{"compound": "Cl transfer from adsorbed SiBrCl to the Mo/Si-terminated tetragonal MoSi₂(110) surface to give SiBr* and Cl*", "method": "optB88-vdW//rev-vdW-DF2", "remark": "not checked against measurements", "ΔE_rxn (species adsorbed separately) [eV]": -0.34}
{"compound": "Al(CH₃CH(CH₂)CH₃)* + H* → Al* + CH₃CH(CH₃)CH₃* on Al/Ru-terminated RuAl(110)", "method": "r2SCAN+rVV10//rev-vdW-DF2", "remark": "this method puts whole depositions too far uphill; the slab's lower magnetic state isn't used", "ΔE_rxn (species adsorbed separately) [eV]": 0.42}